Simulation summary

When Zr3Ag5 in P4/mmm is calculated with r2SCAN, the D(E) averaged from about 0.2 eV below to about 0.2 eV above EF is 0.530 states/eV per atom.
We ran HISS on Fe4CoPt3 in I4/mmm (remark: doubtful: the cells may be in different spin or electronic states, so their differences needn't come from the stated change) and found that its D(E) averaged from about 0.2 eV below to about 0.2 eV above EF is 0.312 states/eV per atom, its spin polarization ratio near the Fermi energy is -36.51 % and its maximum site-projected spin moment is 3.432 Bohr magnetons.
When a (11-20) slab of AuCu2La (thickness t ≈ 9 Å (ordered-cell indices)) is calculated with EV93, the D(E) averaged from about 0.2 eV below to about 0.2 eV above EF is 0.618 states/eV per atom.
We ran MS1 on a (100)-oriented monoclinic CS5Ta4 surface in C2/m (slab thickness = 14.6 Å) and found that its D(E) averaged from about 0.2 eV below to about 0.2 eV above EF is 0.239 states/eV per atom.